First-principles data

Calculations on the band of the symmetric Hf-O stretch of O bonded to Hf and two Zr (mixed with the skeletal bend at Zr bonded to seven O; one mode per cell) at the reacting site after the step HfCl3* → HfCl2* + Cl* (earlier: HfCl4 dissociates at its bond to Cl) on clean monoclinic ZrO2(-111) surface (computational cell 1.3 nm² in area) with r2SCAN+rVV10 (remark: the product may have lower forms) yield a mean bond distance of the stretching bonds of 2.003 Å, a Cartesian interatomic force constant along the bond of 12.8 eV/Å² and a proportion of the band due to the named motion of 46 %.
Calculations on the O–O complex (O_{F}–O_{F}) in fluorite calcium fluoride (charge +2, Cs but nearly C2v symmetry, atom: one of the defect's two O, with 1 O and 2 Ca as neighbours) with r²SCAN yield an on-site IFC along the stiffest principal axis (rest of the lattice fixed) of 67.3 eV/Å², an intermediate principal value of the onsite force-constant tensor Φii (all other atoms clamped) of 7.00 eV/Å² and a minimum principal value of the onsite force-constant tensor Φii (all other atoms clamped) of 0.79 eV/Å².